First-principles data

With r2SCAN ΔSCF, we obtain for a Zn atom (neighbours O at 1.84, 1.86 and 1.89 Å; nearest metal Zn at 2.71 Å; 2.8 Å from the defect) at an O vacancy (charge +2; the missing O was bonded to 1 Ga and 2 Zn; nearest metals Ga at 2.5 Å, Zn at 2.8 Å, Zn at 2.9 Å, In at 3.0 Å and Ga at 3.7 Å) in low-density a-InGaZnO<sub>4</sub> model with ρ = 4.75 g·cm⁻³ (remark: not checked against measurements; a learned potential made the glass; without the cell's charged background, about 0.2 eV higher per unit of positive charge) a ΔE<sub>B</sub>(Zn 2p) with respect to the pristine-film Zn average of 0.92 eV.